Calculated properties

Mn$_2$RuSi (F$\bar{4}$3m, #216) | r2SCAN | rigidity modulus 57 GPa | Young's modulus of elasticity 151 GPa